First-principles data

Calculations on MoIr₂Ga (space group P4/mmm, no. 123) with LAK (remark: doubtful: it includes the strain energy of another functional's geometry) yield an E_f of -0.44 eV per atom.

With PET-OMat-S (machine-learned potential), we obtain for ordered Zr₂Si₀.₅Ge₀.₅ (space group P4/mbm, no. 127) (2 + 2 superlattice) an E_f of -0.76 eV per atom.